Computed values

- Si, Al_Si-B_Si pair, charge -1, spin 1/2, about C3v symmetry, nucleus: Si with 4 Si at 2.36 to 2.37 Å, 5.75 Å from the atom with the most spin, mean of 3 alike: DD-PBE0 on HSE06 geometries (remark: probably depends on the cell's size; the isotropic part lacks core polarization) isotropic hyperfine interaction with the ²⁹Si nucleus -2.57 MHz, silicon-29 dipolar hyperfine coupling constant (A∥ − A_iso)/2 -1.45 MHz